| Compound | Symmetry | System | Method | Remark | Result |
|---|---|---|---|---|---|
| CeY3S6 | P21/m, monoclinic | - | PBEsol+SOC | - | density of electronic states g(E) within roughly 0.4 eV on either side of the Fermi level 0.758 states/eV per atom; maximum local spin moment 0.754 Bohr magnetons; maximum magnitude of the site-projected orbital moment 0.730 Bohr magnetons |
| Zr3Sc5Fe2Co6 | C2, monoclinic | - | PBEsol | doubtful: it relaxed to a cell whose proportions differ from the given one's by over 8% | density of electronic states g(E) within roughly 0.4 eV on either side of the Fermi level 0.627 states/eV per atom; spin polarization near E_F 11.83 %; maximum local spin moment 0.402 Bohr magnetons; alloy formation enthalpy from the I4/mmm parent compounds Sc4FeCo3 and Zr4FeCo3 -31.52 meV per atom |
| rock-salt InSe | Fm-3m | - | PBEsol | - | density of electronic states g(E) within roughly 0.4 eV on either side of the Fermi level 0.448 states/eV per atom |
| Ti2WGe2 | P4/mbm, tetragonal | - | rev-vdW-DF2 | - | density of electronic states g(E) within roughly 0.4 eV on either side of the Fermi level 0.456 states/eV per atom |
| FeCo2 | R3m | neutral Fe vacancy (6-fold site), 24-atom cell | GAM | - | density of electronic states g(E) within roughly 0.4 eV on either side of the Fermi level 0.958 states/eV per atom; spin polarization near E_F -73.72 %; net spin magnetic moment per cell 47.77 Bohr magnetons; maximum local spin moment 3.004 Bohr magnetons |
| Cu | - | Ga_Cu center, 1 out of 27 | WC | - | density of electronic states g(E) within roughly 0.4 eV on either side of the Fermi level 0.271 states/eV per atom |
| LaRhPdGa2 | I-4m2, tetragonal | Zn_Ga center, 1 out of 10 | r²SCAN+SOC | - | density of electronic states g(E) within roughly 0.4 eV on either side of the Fermi level 0.578 states/eV per atom |
| Ti7MoC4 | R3m, rhombohedral | neutral V_C center (next to 6 Ti), 24-site supercell | LDA | - | density of electronic states g(E) within roughly 0.4 eV on either side of the Fermi level 0.820 states/eV per atom |
| Ti4AlCN2 | P63/mmc, hexagonal | Pb_Al center, dopant: Pb, 25% | OFR2 | - | density of electronic states g(E) within roughly 0.4 eV on either side of the Fermi level 0.416 states/eV per atom |
| Ir2PtCuAl8 | P422, tetragonal | neutral V_Ir center (next to 8 Al and 2 Cu), 24-site supercell | PBEsol | - | density of electronic states g(E) within roughly 0.4 eV on either side of the Fermi level 0.404 states/eV per atom |
| Cu2GeS3 | Imm2, orthorhombic | Cl_S center (next to 3 Cu and 1 Ge), 1 out of 15 | LDA | - | density of electronic states g(E) within roughly 0.4 eV on either side of the Fermi level 0.226 states/eV per atom |
| BaMg2AgSi | I4mm, tetragonal | neutral V_Ag center, 25-site supercell | r²SCAN+SOC | - | density of electronic states g(E) within roughly 0.4 eV on either side of the Fermi level 0.430 states/eV per atom |
| SrCaAu3Ag | C2, monoclinic | - | vdW-DF | - | density of electronic states g(E) within roughly 0.4 eV on either side of the Fermi level 0.345 states/eV per atom |
| Hf2Si | I4/mcm, tetragonal | Pd_Si center, dopant: Pd, 12.5% | optB88-vdW | - | density of electronic states g(E) within roughly 0.4 eV on either side of the Fermi level 0.647 states/eV per atom |
| Pt4S3Te5 | P3m1 | neutral S vacancy (site 2 of 3), 36-atom cell | TASK | - | density of electronic states g(E) within roughly 0.4 eV on either side of the Fermi level 0.342 states/eV per atom |
| Mg3Si2 | P4/mbm, tetragonal | Ge_Si center, 1 out of 16 | optPBE-vdW | - | density of electronic states g(E) within roughly 0.4 eV on either side of the Fermi level 0.291 states/eV per atom |
| YZrAs | I4/mmm | neutral As-on-Y antisite, 30-atom cell | PBEsol | - | density of electronic states g(E) within roughly 0.4 eV on either side of the Fermi level 0.784 states/eV per atom |
| PdPt3Cu2Al2 | Fmm2, orthorhombic | - | PBEsol | - | density of electronic states g(E) within roughly 0.4 eV on either side of the Fermi level 0.244 states/eV per atom; arithmetic mean of the Voigt and Reuss shear moduli 80.74 GPa; E_VRH 214.7 GPa; ω_max(Γ) of the simulation cell 350.4 1/cm; alloy formation enthalpy from the Pmmm parent compounds Pt2CuAl and Pd2CuAl -4.818 meV per atom; VRH Poisson's ratio 0.330 |
| Hf2IrAl3 | P63/mmc, hexagonal | - | HSE06 | - | density of electronic states g(E) within roughly 0.4 eV on either side of the Fermi level 0.603 states/eV per atom |
| GdCoC2 | Cc, monoclinic | - | BEEF-vdW | - | density of electronic states g(E) within roughly 0.4 eV on either side of the Fermi level 0.344 states/eV per atom; spin polarization near E_F 3.50 %; maximum local spin moment 6.744 Bohr magnetons |
| Zr4CuC2 | Cmcm | neutral Cu-on-Zr antisite (next to 3 C), 28-atom cell | MS1 | - | density of electronic states g(E) within roughly 0.4 eV on either side of the Fermi level 0.619 states/eV per atom |
| TiV4Cr | C2/m | - | r2SCAN | - | density of electronic states g(E) within roughly 0.4 eV on either side of the Fermi level 1.444 states/eV per atom |
| Mn6BGe2 | P-62m, hexagonal | - | LDA | - | density of electronic states g(E) within roughly 0.4 eV on either side of the Fermi level 1.152 states/eV per atom; spin polarization near E_F 4.13 %; maximum local spin moment 2.602 Bohr magnetons |
| Au7AgSn2Sb2 | C2/m, monoclinic | Al_Sn center, 1 out of 8 | HSE06 | - | density of electronic states g(E) within roughly 0.4 eV on either side of the Fermi level 0.307 states/eV per atom |